Computed values

[r²SCAN+rVV10] ordered ZnTe0.25Se0.75 [I-42m], (1 1 0) facet, against: ZnSe: semilocal ionisation potential IP = E_vac − EV = 5.78 eV, electron affinity χ from a semilocal functional = 4.04 eV
[r²SCAN] Co3MnScZr [R3m], (12-32) facet: surface formation energy = 2.1 J/m2
[r²SCAN+U+rVV10] Mg4O5V [I4/m], (0 0 1) facet: H adsorption energy at an anion site = 1.63 eV
[GGA-PBEsol] C2Cr3Ge2Ti [P3m1] (remark: the magnetic order is undecided): maximum local magnetic moment = 0.43 Bohr magnetons, volume magnetization μ0M = 0.00 T, abs((N_↑ − N_↓)/(N_↑ + N_↓)) at EF = 0.00 %, E(lowest non-FM order) − E(FM) = -3 meV per magnetic atom
[r²SCAN] B53BeY27 [P-6m2], without spin polarization: mean atomic volume = 12 Å^3/atom
[r²SCAN] MoN3Y [Pna21], (0 0 1) facet (remark: may be polar): surface formation energy = 1.7 J/m2
[evGW0 from r²SCAN] SiSe [Cmc21]: minimum direct band gap (evGW0) = 1.54 eV
[LDA] NbPdSi [Pnma]: enthalpy of formation = -0.8 eV atom⁻¹